Compound, Symmetry, Functional, Remark, Volume scaling exponent of the magnetic moment, Bulk modulus (K) [GPa]
RhPt₄ intermetallic, "R-3m, No. 166", DFT-r2SCAN, -, 3.80, 258
Ti₃Fe₂Co intermetallic, "P-3m1, No. 164", DFT-r2SCAN, -, 4.66, 141
yttrium titanium germanide (YTiGe), "I4/mmm, No. 139", DFT-r2SCAN, -, 0.31, 90.0
V₃RuRh₄ intermetallic, "Amm2, No. 38", DFT-r2SCAN, -, 3.61, 256
MnRh₂Pt intermetallic, "P4/mmm, No. 123", DFT-r2SCAN, -, 0.66, 221
Fe₃Ni₇ intermetallic, "C2/m, No. 12", DFT-r2SCAN, -, 0.50, 205
Tm3Mn3Ga2Si, P-62m, DFT-r2SCAN, 4f moments left out, 0.60, 80.2
manganese zirconium niobium oxide (Mn₂ZrNbO₈), "Cmmm, No. 65", r²SCAN+U, -, 0.62, 193
Y₈NiCu₂ intermetallic, "C2/m, No. 12", DFT-r2SCAN, -, 0.91, 52.6
calcium yttrium platinum oxide (Ca₂YPtO₆), "P2₁/c, No. 14", DFT-r2SCAN, -, 0.08, 152
Ti2MnFePt2Al2, P-4m2, DFT-r2SCAN, -, 1.85, 196
TaNb₁₄Fe intermetallic, "P4/mmm, No. 123", DFT-r2SCAN, -, 2.42, 175